Ir(MeCp)(cod) adsorbed on Ir(211) precovered with 1.1 (MeCp) per nm², 1.82 nm² cell, cod: 1,5-cyclooctadiene by rev-vdW-DF2 (remark: an adsorbate's ring lies on the surface, and has nearly left its metal) → d_min(Ir_ads-Ir_surf) 2.60 Å, shortest C–Ir bond length between adsorbate and surface 2.11 Å, longest intra-adsorbate C-C bond length 1.54 Å, longest Ir–C bond in the adsorbed species 2.20 Å
a-In–Ga–Zn–O with cation ratio In:Ga:Zn = 1:4:1, O atom (neighbours Ga at 1.82 Å (which has 4 O), Ga at 1.98 Å (5 O), In at 2.22 Å (5 O)), defect-free quenched configuration #7 by LAK ΔSCF on r²SCAN geometries (remark: not checked against measurements; a learned potential made the glass) → O 1s binding energy relative to the average for oxygen in the defect-free film -0.26 eV
rearranged form of fluorinated α-Al2O3(1-102), with terminal F and bridging F, after replacing 1.6 O per nm² by 2 F each, reaction O(surface) + 2 HF(g) → 2 F(surface) + H2O(g), 1.22 nm² cell by RPA@PBEsol//r²SCAN+rVV10 (remark: not checked against measurements; a rebuilt layer, which a real surface needn't reach) → average ΔE of reaction over the coverage range from zero to the present coverage -1.72 eV
amorphous In-Ga-Zn oxide (In:Ga:Zn = 2:1:3), Zn atom (bonded to 4 O; 2.80 Å from the defect) at an O vacancy (charge +2; the missing O was bonded to 2 In and 1 Zn; nearest metals In at 2.3 Å, In at 2.5 Å, Zn at 2.8 Å, Ga at 2.9 Å and Ga at 3.0 Å) by r2SCAN meta-GGA (remark: such values missed their lab check; a learned potential made the glass; the sign means little, as η is near 1) → C_Q (e²qQ/h) of ⁶⁷Zn 35.8 MHz, asymmetry ηQ of the quadrupole coupling tensor 0.99
bare (010) face of beta-Ga2O3, surface Ga atom (bonded to 3 O, and to N of the adsorbate; level with the adsorbate-free surface's top heavy atom; Ga-O 1.82 to 1.95 Å, Ga-adsorbate N 2.01 Å) beside reacted SiMe2(NMe2)2 (split into C4H12NSi (on Ga and O) and C2H6N (on Ga)), coverage 0.73 × 10¹⁴ cm⁻² by HSE06 ΔSCF on r²SCAN+rVV10 geometries (remark: its lab check passed, but had no case like this; the surface is metastable, as it has a lower form; its calibration, in a metal, may not carry over; other products may be lower) → Ga 2p3/2 BE (vs. E_vac of the adsorbate-free surface, one-point calibration to experiment) 1123.89 eV
a bilayer of WSSe (Se-W-S from the bottom) on WSSe (S-W-Se from the bottom) midway between AbA BcB and AbA CaC stacking, under a vertical pressure of 8 GPa, sites lettered from the bottom, anions in capitals by optB86b-vdW (remark: not checked against measurements; sensitive to the choice of valence shells) → ΔH relative to AbA BcB 59.82 meV per unit cell, d_int (distance between the layers' facing atomic planes) 2.820 Å
aminated monoclinic HfO2(001), with 3.8 bridging NH2 and 3.8 bridging OH per nm², band of the O-H stretch of hydrogen-bonded OH bonded to three Hf (one mode per cell) at the reacting site after the step N-H* + HfCl4 → N-HfCl3* + HCl, 1.1 nm² cell by r²SCAN+rVV10 (remark: not checked against measurements; the product may have lower forms) → absolute IR intensity A per cell (E-field perpendicular to the surface) 2.4 km/mol
Al4Sb3As (P-43m, #215), substitutional gadolinium on the aluminum site (Gd_Al), ordered phase of the alloy, optimal growth conditions for incorporation, chemical potentials of -2.43 eV (Gd) and 0 eV (Al) relative to their elemental references by r²SCAN+rVV10 with HSE06 band edges (remark: the defect may not keep this charge in a larger cell; the guest's 4f shell is frozen; not checked against measurements) → defect formation energy of the +2 charge state for EF at the valence band edge 3.01 eV, defect formation energy of the -1 charge state for EF at the valence band edge 4.09 eV